Computed values

crystal & method & result \\
\hline
Pm-3m LaCd(110) on P43212 Cu2S(100) & r2SCAN+rVV10 & smallest cross-interface atomic separation 2.54 Å; interfacial dipole shift -1.51 eV \\
P6$_3$/mmc Tc(0001)/Pnma Li$_3$PO$_4$(100) interface & r2SCAN+rVV10 & smallest cross-interface atomic separation 2.36 Å; interfacial dipole shift 1.79 eV \\
P63/mmc RhTe(10-10) on Pnma ScAlO3(100) & r2SCAN+rVV10 & smallest cross-interface atomic separation 2.84 Å; interfacial dipole shift -0.123 eV \\
P4/nmm Bi$_2$OS$_2$(001)/Fd$\bar{3}$m C(100) interface & r2SCAN+rVV10 & smallest cross-interface atomic separation 1.81 Å \\
I4/mcm CuAl$_2$(101)/Pnma Sr$_2$Sn(001) interface & r2SCAN+rVV10 & smallest cross-interface atomic separation 2.69 Å; interfacial dipole shift 2.14 eV \\
Fm$\bar{3}$m Au(110)/Ibam Ba$_2$ZnBi$_2$(010) interface, fit 2 & r2SCAN+rVV10 & smallest cross-interface atomic separation 2.81 Å; interfacial dipole shift 2.28 eV \\
P63/mmc Zr(10-10) on Pbca HfO2(010), fit 3 & r2SCAN+rVV10 & smallest cross-interface atomic separation 2.17 Å; interfacial dipole shift -0.186 eV \\
I4/mmm Gd$_2$BiO$_2$(101)/Pnma TaVO$_5$(100) interface & r2SCAN+rVV10 & smallest cross-interface atomic separation 2.07 Å; interfacial dipole shift -3.59 eV \\